Computed values

Crystal  Space group  Functional  Result
Sm3ThP4  Cmmm  r2SCAN  bulk modulus 95 GPa
monoclinic AlCuGe2N4  Pc, no. 7  r2SCAN+rVV10 with the gap of HSE06, with independent particles  highest principal long-wave refractive index 2.28; energy of the single oscillator that stands for its dispersion 7.8 eV